tetragonal Ga₂SiSe (110) surface in No. 122, slab thickness = 8.0 Å
functional: HISS
remark: doubtful: it includes the strain energy of another functional's geometry
surface energy: 0.76 J/m2